Calculated properties

According to HSE06 on r²SCAN geometries, an O atom (bonded to 1 In, 1 Ga and 2 Zn; 3.40 Å from the defect) at an O vacancy (charge +2; the missing O was bonded to 1 Ga and 2 Zn; nearest metals Ga at 2.0 Å, Ga at 3.0 Å, Zn at 3.0 Å, Zn at 3.0 Å and Ga at 3.1 Å) in a-InGaZnO₄ obtained at a quenching rate of 270 K ps⁻¹ (remark: such values missed their lab check; a learned potential made the glass; includes a lasting rearrangement of the glass; the sign means little, as η is near 1) has a nuclear quadrupole coupling constant C_Q of ¹⁷O of 1.81 MHz.